bare Co(0001), etch step NF3(g) → 2 F (each on 3 Co) + NF (on 3 Co) (NF3 breaking its N-F bond), 0.84 nm² cell | transition-state theory on RPBE//r2SCAN+rVV10 (remark: not checked against measurements) | common logarithm of the reaction frequency per free site in s⁻¹ at 600 °C, gas supplied at 1 Torr -0.1
gaseous SiH2(thf), name: dihydrido(tetrahydrofuran)silicon | ωB97M-V//ωB97X-D3(BJ) | Si 3p character of the orbital vacated on vertical ionization 63 % | Si 3s character of the orbital vacated on vertical ionization 23 % | H 1s character of the orbital vacated on vertical ionization 11 % | root-mean-square orbital radius r_rms of the electron removed by vertical ionization 1.6 Å
TiAl3 (I4/mmm), dissolved Zn, rich limits set by the pure elements or spontaneous vacancies, ignoring other compounds | optB86b-vdW on r2SCAN geometries (remark: the same calculation in r2SCAN missed its lab check; this route is in doubt) | Ti-rich equilibrium activation enthalpy of diffusion via V_Al, with its most stable site as the zero of energy 2.65 eV | activation energy for Al-vacancy-mediated diffusion at equilibrium under Al-rich conditions, referenced to the most stable site 3.18 eV
gaseous tris(methylcyclopentadienyl)yttrium (Y(MeCp)3), C atom (bonded to H, 2 C and Y; C-C 1.41 to 1.42 Å, C-Y 2.65 Å; one of 6 alike), isolated molecule | RPBE ΔSCF on r2SCAN+rVV10 geometries (remark: its lab check passed, but lacked some of these elements) | EB(C 1s) (E_vac = 0, calibrated to one experimental line) 289.33 eV | C 1s binding energy shift relative to C bonded to 4 H in gas-phase CH₄ -1.51 eV